Calculated properties

Crystal; Functional; Remark; Result
cubic ZnFe2O4(100)/tetragonal K2UO4(001) junction; r2SCAN+rVV10 with HSE06 band edges; -; "barrier height for holes going from ZnFe2O4 to K2UO4 -0.398 eV; barrier height for electrons going from K2UO4 to ZnFe2O4 -0.794 eV"
Cmc21 Si2N2O(010) on Pbcn AlTaO4(010); r2SCAN+rVV10 with HSE06 band edges; -; "barrier height for holes going from Si2N2O to AlTaO4 1.49 eV; barrier height for electrons going from AlTaO4 to Si2N2O 3.16 eV"
R-3m KPrTe2(10-14) on P42/mnm SnO2(100); r2SCAN+rVV10 with HSE06 band edges; 4f levels left out; "barrier height for holes going from KPrTe2 to SnO2 3.22 eV; barrier height for electrons going from SnO2 to KPrTe2 1.97 eV"
c-BN(110)/monoclinic HfZrO4(102) [ferroelectric hafnia (210)] junction, fit 3; r2SCAN+rVV10 with HSE06 band edges; -; "barrier height for holes going from BN to HfZrO4 1.96 eV; barrier height for electrons going from HfZrO4 to BN 2.03 eV"
cubic K2SnCl6(100)/rock-salt SrPo(100) junction; r2SCAN+rVV10 with HSE06 band edges; -; "barrier height for holes going from K2SnCl6 to SrPo -4.82 eV; barrier height for electrons going from SrPo to K2SnCl6 -2.62 eV"
cubic PbTe(110)/monoclinic Y2SiO5(20-1) junction, fit 4; r2SCAN+rVV10 with HSE06 band edges; -; "barrier height for holes going from PbTe to Y2SiO5 3.47 eV; barrier height for electrons going from Y2SiO5 to PbTe -2.70 eV"
zinc-blende BeTe(100)/hexagonal KSnAs(10-10) junction; r2SCAN+rVV10 with HSE06 band edges; -; "barrier height for holes going from BeTe to KSnAs -0.704 eV; barrier height for electrons going from KSnAs to BeTe 0.819 eV"
orthorhombic P(010)/tetragonal SnO2(110) junction, fit 3; r2SCAN+rVV10 with HSE06 band edges; -; "barrier height for holes going from P to SnO2 3.56 eV; barrier height for electrons going from SnO2 to P 1.10 eV"
F-43m GaSb(100) on P4/nmm Bi2OS2(001); r2SCAN+rVV10 with HSE06 band edges; -; "barrier height for holes going from GaSb to Bi2OS2 1.47 eV; barrier height for electrons going from Bi2OS2 to GaSb 1.15 eV"
F-43m TiNiSn(100) on I41/a BaWO4(001); r2SCAN+rVV10 with HSE06 band edges; -; "barrier height for holes going from TiNiSn to BaWO4 4.38 eV; barrier height for electrons going from BaWO4 to TiNiSn -1.24 eV"
tetragonal BaWO4(112)/kesterite Cu2ZnSnS4(001) junction, fit 3; r2SCAN+rVV10 with HSE06 band edges; -; "barrier height for holes going from BaWO4 to Cu2ZnSnS4 -3.49 eV; barrier height for electrons going from Cu2ZnSnS4 to BaWO4 1.40 eV"
P21/c La2SiO5(10-1) on Pm-3m BaSnO3(110); r2SCAN+rVV10 with HSE06 band edges; -; "barrier height for holes going from La2SiO5 to BaSnO3 0.316 eV; barrier height for electrons going from BaSnO3 to La2SiO5 3.97 eV"